Simulation summary

| Compound | Space group | System | Method | Remark | Result |
|---|---|---|---|---|---|
| YCuC | P42/mmc | - | vdW-DF | - | density of states within about 0.4 eV of the Fermi level 0.338 states/eV per atom |
| CrAl₄ | - | film, in (101) orientation,, thickness ≈ 12 Å, indexed as {215} in the underlying tetragonal cell, In substituted for the outermost Al | GGA-PBEsol | - | mean distance to the nearest neighbour 2.634 Å; height between the outermost atoms 12.21 Å; distance from a replaced site to the nearest atom of the rest of the film 2.836 Å |
| Mg₃Y₃PtSi₂(101̄0) surface | P6̄2m, hexagonal | 12.4 Å thick | HSE | doubtful: it includes the strain energy of another functional's geometry | surface energy 1.35 J/m2 |
| Y₃Sb₂S | P3̄m1, trigonal | - | AM05 | - | density of states within about 0.4 eV of the Fermi level 0.311 states/eV per atom |